Calculated properties

WC run on Mg3HfTi2Ir3Al3 (space group Imm2) (remark: doubtful: it includes the strain energy of another functional's geometry) finished: mixing energy relative to MgTiIrAl and MgHfIrAl in the F-43m structure = 2.433 meV/atom